compound  space group  case  method  remark  enthalpy of formation [eV per atom]  lab value
PbSbO2I  P21/m  -  MACE-MPA-0 (machine-learned potential)  -  -1.28  -
Cu2HfS3  P21/m  -  DFT (PBEsol)  -  -0.92  -
Mg2SnZnO4  Pm  -  DFT (PBEsol)  -  -1.91  -
tetragonal MgCo3Al2 intermetallic  P4/mmm  -  DFT (r2SCAN)  doubtful: it includes the strain energy of another functional's geometry  -0.29  -
Ba3AlO  Pm-3m  -  DFT (LDA)  -  -1.34  -
rhombohedral barium hexafluorotitanate  R-3m  -  vdW-DF3-opt2  doubtful: it includes the strain energy of another functional's geometry  -3.80  -
Mg2Hg4S2Te3Se  P1  -  DFT (PBEsol)  -  -0.45  -
hexagonal germanium monosulfide  P6_3mc  -  DFT (LDA)  -  -0.30  GeS (orthorhombic, Pnma): formation enthalpy -69 kJ/mol
orthorhombic zirconium tantalum nickel silicide ZrTaNi4Si4  Cmmm  -  DFT (PBEsol)  -  -0.73  -
monoclinic ordered SrPd2In0.5Ga0.5  C2/c  -  SCAN+rVV10  doubtful: it includes the strain energy of another functional's geometry  -0.72  -
monoclinic gallium aluminum telluride GaAl2Te3  C2/m  free-standing 2D crystal, 1L nanosheet  r2SCAN+rVV10  doubtful: it includes the strain energy of another functional's geometry  -0.38  -
trigonal BaHfAs2O8  P-3  -  hybrid DFT (HSE06)  -  -2.35  -
tetragonal hafnium tantalum selenide HfTaSe  P4/nmm  -  vdW-DF3-opt2  doubtful: it includes the strain energy of another functional's geometry  -0.79  -
orthorhombic Ta4Nb3VW4Mo4  Amm2  -  DFT (r2SCAN)  -  -0.10  -
orthorhombic strontium hafnium telluride Sr2HfTe4  Pbam  -  LAK  doubtful: it includes the strain energy of another functional's geometry  -1.36  -
rhombohedral CoCu5Al intermetallic  R3m  -  DFT (PBEsol)  -  0.05  -
rhombohedral Y2SiSe  R-3m  -  r2SCAN+D3(BJ)  -  -1.56  -
monoclinic Zr3TaSe7Te  Cm  free-standing 2D crystal, 1L nanosheet  HSE06+D3(BJ)  doubtful: it includes the strain energy of another functional's geometry  -1.11  -
rhombohedral hafnium indium selenide HfInSe2  R3m  -  r2SCAN-L  doubtful: it includes the strain energy of another functional's geometry  -1.01  -
orthorhombic yttrium tungsten nitride YWN3  Pmc2_1  -  r2SCAN+SOC  doubtful: it includes the strain energy of another functional's geometry  -1.18  -
rhombohedral SbAt3  R-3  free-standing 2D crystal, 1L nanosheet  HSE06+D3(BJ)  doubtful: it includes the strain energy of another functional's geometry  -0.36  -
trigonal magnesium iodide  P3m1  free-standing 2D crystal, 1L nanosheet  GAM  doubtful: it includes the strain energy of another functional's geometry  -0.87  -
cubic Sr4As2Te  Fd-3m  -  hybrid DFT (HSE06)  -  -1.40  -
tetragonal BaMgAg intermetallic  I4/mmm  -  hybrid DFT (HSE06)  doubtful: it includes the strain energy of another functional's geometry  -0.18  -
monoclinic ordered NbMo0.25W0.75B  Cm  -  DFT (r2SCAN)  -  -0.56  -
In8GaSn6  R-3  -  DFT (PBEsol)  -  0.03  -
La2SnO5  Pbam  -  DFT (r2SCAN)  -  -3.01  -
trigonal Ni6AuAg3In2 intermetallic  P3m1  -  N12  -  0.09  -
tetragonal titanium molybdenum phosphide Ti2MoP2  P4/mbm  -  MS2  doubtful: it includes the strain energy of another functional's geometry  -0.94  -
monoclinic AgGaSTe  Cc  -  DFT (PBEsol)  -  -0.35  -
Zr2TiO6  P42/mnm  -  hybrid DFT (HSE06)  -  -3.41  -
monoclinic cadmium tin iodide CdSn2I6  C2/m  free-standing 2D crystal, 1L nanosheet  PET-OMAD-S+D3(BJ) (machine-learned potential)  -  -0.75  -